Simulation summary

At the PBEsol level, orthorhombic Al2GaAs3 (C222) shows a directionally averaged hole effective mass (harmonic mean) of 0.182 mₑ, a Hill-averaged shear modulus G_H of 40.45 GPa, a Hill-averaged Young's modulus of 102.0 GPa, a ν (Hill average) of 0.261 and a Vickers hardness predicted by an empirical model of 6.108 GPa.
According to r2SCAN, monoclinic Pb4AsI5 (C2/m) has a directionally averaged hole effective mass (harmonic mean) of 0.255 mₑ.
According to LDA, Mo4SnPb3O16 (R3) (remark: doubtful) has a directionally averaged hole effective mass (harmonic mean) of 4.803 mₑ.
At the PBEsol level, trigonal ZnLiNaTe2 (P3m1) shows a directionally averaged hole effective mass (harmonic mean) of 0.362 mₑ, a Hill-averaged shear modulus G_H of 14.50 GPa, a Hill-averaged Young's modulus of 37.02 GPa, an elastic stiffness c11 of 57.26 GPa and an elastic stiffness c12 of 21.97 GPa.
According to PBEsol, monoclinic WSr2O5 (C2/c) has a directionally averaged hole effective mass (harmonic mean) of 1.893 mₑ, a Hill-averaged shear modulus G_H of 53.83 GPa, a Hill-averaged Young's modulus of 131.8 GPa, a ν (Hill average) of 0.224, a longitudinal acoustic velocity (polycrystalline average) of 4.902 km s⁻¹ and a polycrystalline transverse sound velocity of 2.923 km s⁻¹.
At the r2SCAN level, triclinic Pb2GeO4 (P1) shows a directionally averaged hole effective mass (harmonic mean) of 1.401 mₑ.
According to PBEsol, trigonal TlNaS (P3m1) has a directionally averaged hole effective mass (harmonic mean) of 0.765 mₑ, a Hill-averaged shear modulus G_H of 7.97 GPa, a Hill-averaged Young's modulus of 20.83 GPa, an elastic stiffness c11 of 33.74 GPa and an elastic stiffness c12 of 12.23 GPa.
According to r2SCAN, monoclinic In2Ge2S7 (C2/m) (remark: doubtful: it relaxed to a cell whose proportions differ from the given one's by over 8%) has a directionally averaged hole effective mass (harmonic mean) of 0.213 mₑ.
According to r2SCAN, orthorhombic YSO (Cmce) has a directionally averaged hole effective mass (harmonic mean) of 0.605 mₑ.
According to r2SCAN, AlGa3Se4 (C2) (remark: doubtful) has a directionally averaged hole effective mass (harmonic mean) of 0.665 mₑ.
According to r2SCAN+D3(BJ), monoclinic ordered Y2Al0.5Ga0.5N3 (C2/m) has a directionally averaged hole effective mass (harmonic mean) of 0.542 mₑ and a maximum phonon frequency at Γ (simulation cell) of 627.6 cm⁻¹.
According to PBEsol, monoclinic ZnLi2SiSe2S2 (C2) has a directionally averaged hole effective mass (harmonic mean) of 0.884 mₑ, a Hill-averaged shear modulus G_H of 18.97 GPa, a Hill-averaged Young's modulus of 49.59 GPa, a ν (Hill average) of 0.307 and a longitudinal acoustic velocity (polycrystalline average) of 4.531 km s⁻¹.